Computed values

We ran SevenNet-l3i5 (machine-learned potential) on C15 W2Hf and found that its formation energy per atom is -0.19 eV atom⁻¹.